crystal & symmetry & system & functional & ⁶⁹Ga nuclear quadrupole coupling eQV_zz/h [MHz] & quadrupolar asymmetry parameter η$_Q$ & local spin population from Voronoi analysis [electrons] & site-projected net spin of s character (PAW sphere) [electrons] & local p-channel spin population (PAW-sphere projection) [electrons] & d contribution to the site's PAW-sphere spin magnetisation [electrons] \\
\hline
wurtzite GaN & P63mc & S on N's site next to a vacancy of Ga, charge 0, spin 1, about C1 symmetry, nucleus: Ga with 4 N at 1.93 to 1.96 Å, 1.93 Å from the atom with the most spin, the lower in isotropic coupling's size of 2 such & HSE06 hybrid DFT & 11.4 & 0.10 & -0.004 & -0.006 & -0.011 & 0.009 \\